First-principles data

Task: estimate the r2SCAN+rVV10 result for a neutral titanium vacancy (15-fold site) in Ti$_{10}$FeSb$_5$ [No. 5] (32-atom supercell) (remark: doubtful).
Answer: density of states N(E) averaged over approximately E$_F$ ± 0.4 eV 0.888 states/eV per atom, spin polarization around the Fermi energy 4.26 %, total magnetic moment per cell 1.999 Bohr magnetons and largest on-site spin moment 2.542 Bohr magnetons